Computed values

reaction [WO₄]²⁻ + C₂H₅NO₂ ⇌ [WO₃(C₂H₄NO₂)(OH)]²⁻ in aqueous solution, ligand, in any protonation state: glycinate
functional: r²SCAN-D4/SMD//B3LYP-D4 with no outer waters
remark: not checked against measurements, and ωB97M-V/SMD's mean absolute error on binding constants is 8.1 log units
log_10 K (25 °C): -1.1

splitting of chemisorbed CHNH₂ into adsorbed CNH₂ and a hydrogen adatom on Si-terminated NiSi₂(111)
functional: r²SCAN+rVV10//rev-vdW-DF2
remark: not checked against measurements
reaction energy with each species adsorbed separately: 0.84 eV

a Ge dangling bond (backed by three Ge) near the interface of SiO2 on Ge(001), 0.7 Å into the Ge from interface 1
functional: TASK
remark: one site in one model; shallow levels aren't counted
charge state stable for all Fermi levels in the Ge band gap: -1 e

a free-standing (001) film of 6 cation layers cut from antipolar orthorhombic (Pbca) ZrO2, indexed on a 10.1 × 5.3 × 5.1 Å cell, in-plane lattice relaxed, with areas as cut, bare
functional: r²SCAN on r²SCAN+rVV10 geometries
remark: not checked against measurements
surface energy per unit area (mean of both faces): 1.8 J/m²
relative energy ΔE referenced to monoclinic P21/c bulk: 531.2 meV per cation
parent bulk phase energy with the monoclinic (P21/c) bulk set to zero: 39.8 meV per cation
absolute difference in E_vac between the top and bottom surfaces: 0.00 eV